Simulation summary

Task: estimate the PBEsol on HSE06 geometries result for B-site Mg (Mg_B) in c-BN (charge +1, spin 1, about C3v symmetry, nucleus: N with 3 B at 1.51 to 1.53 Å and 1 Mg at 1.85 Å, with the most spin, mean of 3 alike) (remark: probably depends on the cell's size).
Answer: isotropic hyperfine parameter A_iso of ¹⁴N 2.48 MHz, axial part b of the ¹⁴N hyperfine interaction (A∥ = a_iso + 2b) 5.04 MHz, quadrupolar coupling constant C_Q for nitrogen-14 -1.53 MHz and local spin population from Voronoi analysis 0.190 electrons

Q: What does PBEsol on HSE06 geometries give for an Y–H defect pair (Y_Al–H_i) in wurtzite AlN (charge 0, spin 1/2, about Cs symmetry, nucleus: N with 4 Al at 1.89 to 1.93 Å and 1 H at 2.04 Å, 2.04 Å from the atom with the most spin, mean of 2 alike) (remark: this charge is never the stable one)?
A: The isotropic hyperfine parameter A_iso of ¹⁴N is 13.6 MHz, the axial part b of the ¹⁴N hyperfine interaction (A∥ = a_iso + 2b) is 4.42 MHz, the quadrupolar coupling constant C_Q for nitrogen-14 is 0.30 MHz and the local spin population from Voronoi analysis is 0.085 electrons.

Task: estimate the PBEsol on HSE06 geometries result for a Be–Ca defect pair (Be_Ga–Ca_Ga) in wurtzite GaN in P63mc, #186 (charge -1, spin 1/2, about C1 symmetry, nucleus: N with 1 Be at 1.79 Å and 3 Ga at 1.94 to 1.95 Å, 2.65 Å from the atom with the most spin).
Answer: isotropic hyperfine parameter A_iso of ¹⁴N 13.6 MHz, axial part b of the ¹⁴N hyperfine interaction (A∥ = a_iso + 2b) 6.25 MHz, quadrupolar coupling constant C_Q for nitrogen-14 -0.71 MHz and local spin population from Voronoi analysis 0.124 electrons